First-principles data

Substitutional copper on the nickel site in cubic Al7Ni in #225 (1 in 4) was studied in rVV10, where its substitution energy equals 0.60 eV.
Within HSE06 hybrid DFT, a neutral vacancy on the indium sublattice in tetragonal InNbHf in #107 (27-atom cell, from the pure elements) (remark: doubtful: it includes the strain energy of another functional's geometry) is found to have a formation energy of 2.21 eV.
Within HSE06 hybrid DFT, cubic VCsCl6 in #216 is found to have a formation energy of -1.36 eV per atom.
triclinic ordered RhAl0.625Ga0.375 in #1 was studied in TM (remark: doubtful: it includes the strain energy of another functional's geometry), where its energy of mixing from RhAl and RhGa in the P213 structure equals 0.106 meV/atom.
Within DFT (PBEsol), the (1 1 0) facet of monoclinic VNiO4 in #15 (9.0 Å film) (remark: doubtful) is found to have a surface energy of 0.77 J/m².
Within DFT-LDA, tetragonal Ru5CrSi4 in #123 (remark: not the ground state) is found to have a net magnetic moment of 0.05 μB per atom.
Within DFT (PBEsol), monoclinic Al2Pt8Rh in #12 is found to have a formation energy of -0.45 eV per atom.
S substituting for N in Zr4N in Pm-3m (1 in 8) was studied in r2SCAN+rVV10, where its density of states within about 0.4 eV of the Fermi level equals 0.781 states/eV per atom.